Simulation summary

Compound & System & Functional & Remark & Vertical level above valence band of Si0.5Ge0.5 (charge 0 to +1) [eV] & Relaxation energy after the vertical transition (charge 0 to +1) [eV] & Mass-weighted displacement ΔQ between the charge states (+1/0) [amu^½ Å] \\
\hline
interstitial H near the interface of SiO2 on Si0.5Ge0.5(001) strained to Si & 0.6 Å into the amorphous SiO2 from interface 1, bonded to 1 Si at charge +1, bonded to 1 Si at charge -1 & HSE06 & one site in one model; includes a wider rearrangement of the stack; its rebonding leaves an atom further out short of a bond; this method missed its lab check; includes rebonding & -0.09 & 0.54 & 4.2 \\